Calculated properties

monoclinic Al2S3 (100) surface (C2/m), 7.4 Å film
functional: DFT (PBEsol)
conduction band minimum below the vacuum level: 4.6 eV

chalcopyrite ZnGeAs2 (I-42d), In dopant on a Ge site (In_Ge), 1 in 10
functional: r2SCAN+D3(BJ)
remark: doubtful
ΔE_sub: 0.1 eV

Heusler ZrAu2In (Fm-3m), Cu substituting for Au, 1 in 16
functional: r2SCAN+D3(BJ)-ATM
ΔE_sub: 0.7 eV

monoclinic Ag4GaSn (C2/m), neutral Ga vacancy (V_Ga), 24-atom cell, from the pure elements
functional: DFT (PBEsol)
defect formation energy: 1.0 eV